Computed values

PBEsol on HSE06 bands with spin–orbit coupling predicts that trigonal Hf$_{2}$N$_{2}$S in P-3m1, no. 164 (at p = 6 GPa) has an electron mobility (directional average, 300 K) of 177.1 cm²/Vs, an ab-plane electron mobility μ$_{e}$ at T = 300 K of 207.8 cm²/Vs, a 300 K electron mobility along the crystallographic c-axis of 115.9 cm²/Vs, a directionally averaged hole mobility at 300 K of 198.3 cm²/Vs, a μ$_{h}$ (⊥ c, 300 K) of 175.3 cm²/Vs and a μ$_{h}$ along c at 300 K of 244.3 cm²/Vs.
PBEsol on HSE06 bands with spin–orbit coupling gives rock salt ZnO in Fm-3m, no. 225 (+1.5% isotropic strain within the (110) plane) an electron mobility (directional average, 300 K) of 378.1 cm²/Vs, an average in-plane electron mobility at 300 K (strain plane) of 377.7 cm²/Vs and an electron mobility μ$_{⊥}$ (perpendicular to the strained plane, T = 300 K) of 378.8 cm²/Vs. Measurements on unstrained ZnO (adamantine, P63mc) find an electron mobility of 200 cm²/(V s) (300 K, Hall mobility).
PBEsol on HSE06 bands with spin–orbit coupling predicts that trigonal ordered AlAs$_{0.5}$Sb$_{0.5}$ in P3m1, no. 156 has an electron mobility (directional average, 300 K) of 3083 cm²/Vs, an ab-plane electron mobility μ$_{e}$ at T = 300 K of 3282 cm²/Vs, a 300 K electron mobility along the crystallographic c-axis of 2687 cm²/Vs, a directionally averaged hole mobility at 300 K of 660.4 cm²/Vs, a μ$_{h}$ (⊥ c, 300 K) of 903.9 cm²/Vs and a μ$_{h}$ along c at 300 K of 173.2 cm²/Vs.
PBEsol on HSE06 bands with spin–orbit coupling gives monoclinic B$_{4}$N$_{3}$P in Pm, no. 6 (remark: doubtful) an electron mobility (directional average, 300 K) of 659.0 cm²/Vs.
PBEsol on HSE06 bands with spin–orbit coupling gives orthorhombic Sc$_{2}$SSe$_{2}$ in Immm, no. 71 (+3% isotropic strain within the (001) plane) an electron mobility (directional average, 300 K) of 68.58 cm²/Vs, an average in-plane electron mobility at 300 K (strain plane) of 66.50 cm²/Vs, an electron mobility μ$_{⊥}$ (perpendicular to the strained plane, T = 300 K) of 72.74 cm²/Vs, a directionally averaged hole mobility at 300 K of 74.23 cm²/Vs, an average hole drift mobility in the plane of strain at 300 K of 73.05 cm²/Vs and an out-of-plane hole mobility at 300 K (normal to the strain plane) of 76.58 cm²/Vs.
PBEsol on HSE06 bands with spin–orbit coupling gives defect stannite Ga$_{2}$ZnSe$_{4}$ an electron mobility (directional average, 300 K) of 658.5 cm²/Vs, an ab-plane electron mobility μ$_{e}$ at T = 300 K of 698.5 cm²/Vs, a 300 K electron mobility along the crystallographic c-axis of 578.3 cm²/Vs, a directionally averaged hole mobility at 300 K of 94.57 cm²/Vs, a μ$_{h}$ (⊥ c, 300 K) of 106.5 cm²/Vs and a μ$_{h}$ along c at 300 K of 70.80 cm²/Vs.
PBEsol on HSE06 bands with spin–orbit coupling predicts that tetragonal ordered Sc$_{0.5}$In$_{0.5}$N in P-4m2, no. 115 (-1.5% strain applied along the [001] axis) has an electron mobility (directional average, 300 K) of 706.3 cm²/Vs, a longitudinal electron mobility (parallel to stress, 300 K) of 565.8 cm²/Vs, a mean electron mobility transverse to the applied stress at 300 K of 776.5 cm²/Vs, a directionally averaged hole mobility at 300 K of 44.01 cm²/Vs, a hole mobility along the stress direction at 300 K of 49.67 cm²/Vs and a mean hole mobility transverse to the applied stress at 300 K of 41.17 cm²/Vs.
PBEsol on HSE06 bands with spin–orbit coupling gives trigonal Ag$_{2}$SrSe$_{2}$ in P-3m1, no. 164 an electron mobility (directional average, 300 K) of 326.6 cm²/Vs, an ab-plane electron mobility μ$_{e}$ at T = 300 K of 320.7 cm²/Vs, a 300 K electron mobility along the crystallographic c-axis of 338.5 cm²/Vs, a directionally averaged hole mobility at 300 K of 36.67 cm²/Vs, a μ$_{h}$ (⊥ c, 300 K) of 39.72 cm²/Vs and a μ$_{h}$ along c at 300 K of 30.57 cm²/Vs.
PBEsol on HSE06 bands with spin–orbit coupling gives trigonal Al$_{3}$AsSb$_{2}$ in P3m1, no. 156 (at p = 2 GPa) an electron mobility (directional average, 300 K) of 2421 cm²/Vs, an ab-plane electron mobility μ$_{e}$ at T = 300 K of 2709 cm²/Vs, a 300 K electron mobility along the crystallographic c-axis of 1843 cm²/Vs, a directionally averaged hole mobility at 300 K of 813.4 cm²/Vs, a μ$_{h}$ (⊥ c, 300 K) of 1122 cm²/Vs and a μ$_{h}$ along c at 300 K of 195.4 cm²/Vs.
PBEsol on HSE06 bands with spin–orbit coupling gives trigonal AlBNP in P3m1, no. 156 (at p = 20 GPa) an electron mobility (directional average, 300 K) of 406.8 cm²/Vs, an ab-plane electron mobility μ$_{e}$ at T = 300 K of 357.8 cm²/Vs, a 300 K electron mobility along the crystallographic c-axis of 504.7 cm²/Vs, a directionally averaged hole mobility at 300 K of 212.8 cm²/Vs, a μ$_{h}$ (⊥ c, 300 K) of 289.4 cm²/Vs and a μ$_{h}$ along c at 300 K of 59.55 cm²/Vs.
PBEsol on HSE06 bands with spin–orbit coupling gives MgZnO2 in P-4m2 an electron mobility (directional average, 300 K) of 203.6 cm²/Vs, an ab-plane electron mobility μ$_{e}$ at T = 300 K of 206.7 cm²/Vs, a 300 K electron mobility along the crystallographic c-axis of 197.6 cm²/Vs, an average in-plane electron mobility at 300 K (strain plane) of 206.7 cm²/Vs and an electron mobility μ$_{⊥}$ (perpendicular to the strained plane, T = 300 K) of 197.6 cm²/Vs.
PBEsol on HSE06 bands with spin–orbit coupling gives tetragonal CdBeO$_{2}$ in I-42d, no. 122 (-1% strain applied along the [100] axis) an electron mobility (directional average, 300 K) of 118.2 cm²/Vs, a longitudinal electron mobility (parallel to stress, 300 K) of 129.7 cm²/Vs and a mean electron mobility transverse to the applied stress at 300 K of 112.5 cm²/Vs.
PBEsol on HSE06 bands with spin–orbit coupling predicts that rhombohedral Al$_{2}$GaScN$_{4}$ in R3m, no. 160 (+2.25% isotropic strain within the (0001) plane) has an electron mobility (directional average, 300 K) of 921.6 cm²/Vs, an average in-plane electron mobility at 300 K (strain plane) of 1017 cm²/Vs, an electron mobility μ$_{⊥}$ (perpendicular to the strained plane, T = 300 K) of 730.8 cm²/Vs, a directionally averaged hole mobility at 300 K of 22.30 cm²/Vs, an average hole drift mobility in the plane of strain at 300 K of 33.18 cm²/Vs and an out-of-plane hole mobility at 300 K (normal to the strain plane) of 0.530 cm²/Vs.
PBEsol on HSE06 bands with spin–orbit coupling gives GeSiC2 in P-6m2 (at 4.5 GPa) an electron mobility (directional average, 300 K) of 154.8 cm²/Vs, an ab-plane electron mobility μ$_{e}$ at T = 300 K of 199.1 cm²/Vs, a 300 K electron mobility along the crystallographic c-axis of 66.20 cm²/Vs, a directionally averaged hole mobility at 300 K of 48.66 cm²/Vs, a μ$_{h}$ (⊥ c, 300 K) of 59.02 cm²/Vs and a μ$_{h}$ along c at 300 K of 27.96 cm²/Vs.
PBEsol on HSE06 bands with spin–orbit coupling gives tetragonal ordered MgSe$_{0.5}$Te$_{0.5}$ in P4/mmm, no. 123 (remark: doubtful) an electron mobility (directional average, 300 K) of 109.6 cm²/Vs, an ab-plane electron mobility μ$_{e}$ at T = 300 K of 107.7 cm²/Vs and a 300 K electron mobility along the crystallographic c-axis of 113.5 cm²/Vs.
PBEsol on HSE06 bands with spin–orbit coupling gives trigonal CH in P-3m1, no. 164 (remark: doubtful) an electron mobility (directional average, 300 K) of 430.6 cm²/Vs, an ab-plane electron mobility μ$_{e}$ at T = 300 K of 320.0 cm²/Vs, a 300 K electron mobility along the crystallographic c-axis of 651.7 cm²/Vs and a μ$_{h}$ along c at 300 K of 0.119 cm²/Vs.